Simulation summary

Within harmonic transition-state theory on r²SCAN+rVV10//rev-vdW-DF2, the reaction Ni(iPr-dad)* → Ni* + iPr-dad* on Ni/Si-terminated NiSi(111) (iPr-dad: 1,4-diisopropyl-1,4-diazabutadiene) (remark: the same calculation in rev-vdW-DF2 missed its lab check on barriers; the surface itself rearranges; the saddle has no imaginary mode on a rigid slab) is found to have a log10 of the reverse reaction rate per site in s⁻¹ at unit coverages and 300 °C of -1.4.
the reaction MoO2Cl2* + SiI3* → MoO2Cl* + SiClI3* on Si-terminated hexagonal MoSi2(10-11) was studied in harmonic transition-state theory on rev-vdW-DF2 (remark: this method missed its lab check on barriers; a lower path, on which other bonds change too, may exist), where its log10 of the reverse reaction rate per site in s⁻¹ at unit coverages and 300 °C equals 1.2.
iodine transfer to the surface (SiH₂I₂* → SiH₂I* + I*) on tetragonal WSi₂(112) with Si termination and an initial Si adatom density of 14.5 nm⁻² (surface cell area 1.24 nm²) was studied in harmonic transition-state theory on r²SCAN+rVV10//rev-vdW-DF2 (remark: the same calculation in rev-vdW-DF2 missed its lab check on clean surfaces' barriers; an adsorbed state may be short-lived; the barrier may be far too high, as the path may not begin at the reactant's lowest pose; the search may have missed a lower arrangement of the layer), where its log10 of the reverse reaction rate per site in s⁻¹ at unit coverages and 300 °C equals -4.0.
Within harmonic transition-state theory on RPBE//rev-vdW-DF2, the reaction Rh(acac)(cod)* → Rh(CH3C(O)CHC(CH2)O)(cod)* + H* on Rh(100) (acac: acetylacetonate, cod: 1,5-cyclooctadiene) (remark: a bond is so stretched that an adsorbate may be little more than its pieces) is found to have a log10 of the reverse reaction rate per site in s⁻¹ at unit coverages and 300 °C of 1.3.
the reaction HI* → H* + I* on Ru(0001) precovered with 3.1 Me-amd per nm² (1.59 nm² cell, Me-amd: N,N'-dimethylacetamidinate) was studied in harmonic transition-state theory on RPBE//rev-vdW-DF2 (remark: the saddle is mainly another motion than the bond's breaking), where its log10 of the reverse reaction rate per site in s⁻¹ at unit coverages and 300 °C equals -11.6.
Within harmonic transition-state theory on r²SCAN+rVV10//rev-vdW-DF2, the elementary step H₂O(ad) → OH(ad) + H(ad) on acac-modified Ir(211) (ligand density 1.6 nm⁻²) (1.82 nm² cell, acac: acetylacetonate) (remark: the same calculation in rev-vdW-DF2 missed its lab check on clean surfaces' barriers; the layer has a lower arrangement that the search missed; counts from the reactant's rearranged layer; the top may be too high, as its layer is in a higher form than the reactant's; the search may have missed a lower arrangement of the layer) is found to have a log10 of the reverse reaction rate per site in s⁻¹ at unit coverages and 300 °C of 1.2.
Within harmonic transition-state theory on optB88-vdW//rev-vdW-DF2, the reaction HfCpCl3* → Hf(cyclo[CCHCHCHCH])Cl3* + H* on Si-terminated HfSi(210) (axes b < c < a) (remark: the same calculation in rev-vdW-DF2 missed its lab check on barriers; an adsorbate's ring lies on the surface, and has nearly left its metal; the barrier may be too low, as DFT didn't follow the whole path) is found to have a log10 of the reverse reaction rate per site in s⁻¹ at unit coverages and 300 °C of 6.4.
Within harmonic transition-state theory on optB88-vdW//rev-vdW-DF2, the reaction CH3CH2OH* → CH3CHOH* + H* on Mo(110) precovered with 10.7 O per nm² (1.12 nm² cell) (remark: the same calculation in rev-vdW-DF2 missed its lab check on clean surfaces' barriers; the layer rearranges into a lower form than its reference; the layer has a lower arrangement that the search missed) is found to have a log10 of the reverse reaction rate per site in s⁻¹ at unit coverages and 300 °C of 3.7.
the reaction Ni(EtCp)2* + O* → Ni(cyclo[C(CHCH3)CHCHCHCH])(EtCp)* + OH* on Ni(111) was studied in harmonic transition-state theory on optB88-vdW//rev-vdW-DF2 (remark: the same calculation in rev-vdW-DF2 missed its lab check on barriers; an adsorbate's ring lies on the surface, and has nearly left its metal; the barrier may be too low, as DFT didn't follow the whole path), where its log10 of the reverse reaction rate per site in s⁻¹ at unit coverages and 300 °C equals -5.9.
Within harmonic transition-state theory on r²SCAN+rVV10//rev-vdW-DF2, the reaction Ti(Cp)* → Ti(cyclo[CCHCHCHCH])* + H* on Si/Ti-terminated Ti5Si3(0001) (remark: the same calculation in rev-vdW-DF2 missed its lab check on barriers; run without spin, with rev-vdW-DF2's change with spin added; the program warned about an electronic state) is found to have a log10 of the reverse reaction rate per site in s⁻¹ at unit coverages and 300 °C of -0.8.
decomposition of adsorbed Ru(C₂H₅)F₄ to adsorbed RuF₄ and adsorbed C₂H₅ on Al/Ru-terminated RuAl(110) was studied in harmonic transition-state theory on r²SCAN+rVV10//rev-vdW-DF2 (remark: the same calculation in rev-vdW-DF2 missed its lab check on barriers; the energy of spin polarization is rev-vdW-DF2's; only an estimate, as no saddle converged; the slab's lower magnetic state isn't used), where its log10 of the reverse reaction rate per site in s⁻¹ at unit coverages and 300 °C equals -2.2.
the surface reaction SiHCl₃* → SiHCl₂* + Cl* on the (110) face of CsCl-type RuSi with mixed Ru–Si termination and 16.5 preadsorbed Ru per nm² (surface cell area 0.97 nm²) was studied in harmonic transition-state theory on r²SCAN+rVV10//rev-vdW-DF2 (remark: the same calculation in rev-vdW-DF2 missed its lab check on clean surfaces' barriers; the surface itself rearranges; the program warned about an electronic state; an adsorbed state may be short-lived; the saddle is mainly another motion than the bond's breaking; further bonds break past the saddle), where its log10 of the reverse reaction rate per site in s⁻¹ at unit coverages and 300 °C equals -14.1.
Within harmonic transition-state theory on r²SCAN+rVV10//rev-vdW-DF2, the reaction AlH(CH3)2* → AlH(CH3)* + CH3* on Al/Sc-terminated Al3Sc(111) precovered with 2.5 (MeCp) per nm² (2.03 nm² cell) (remark: the same calculation in rev-vdW-DF2 missed its lab check on clean surfaces' barriers; the surface itself rearranges; may include a further rebuilding of the surface) is found to have a log10 of the reverse reaction rate per site in s⁻¹ at unit coverages and 300 °C of 6.8 and a log₁₀ of the reaction probability per gas-surface collision at 300 °C, without blocking by the layer of -0.1.
the reaction Al(EtCp)Cl2* → AlCl2* + (EtCp)* on Al-terminated NiAl(100) was studied in harmonic transition-state theory on rev-vdW-DF2 (remark: this method missed its lab check on barriers), where its log10 of the reverse reaction rate per site in s⁻¹ at unit coverages and 300 °C equals 8.1 and its log10 of the reactive uptake coefficient per gas-surface collision at T = 300 °C equals 0.0.
the reaction CuI* → Cu* + I* on Al-terminated θ-CuAl₂(001) precovered with 6.8 CH₃ per nm² (surface cell area 1.46 nm²) was studied in harmonic transition-state theory on r²SCAN+rVV10//rev-vdW-DF2 (remark: the same calculation in rev-vdW-DF2 missed its lab check on clean surfaces' barriers; the surface itself rearranges; the layer rearranges into a higher form than its reference, and a lower one may exist; an adsorbed atom has sunk below the surface; no saddle, as the path falls straight to the products), where its log10 of the reverse reaction rate per site in s⁻¹ at unit coverages and 300 °C equals 7.7.
breakdown of W(CO)₅ already adsorbed on tungsten (110) into W(CO)₄* and CO* was studied in harmonic transition-state theory on optB88-vdW//rev-vdW-DF2 (remark: the same calculation in rev-vdW-DF2 missed its lab check on barriers; a ligand is bound by another atom than usual; the barrier may be too low, as DFT didn't follow the whole path), where its log10 of the reverse reaction rate per site in s⁻¹ at unit coverages and 300 °C equals 8.4.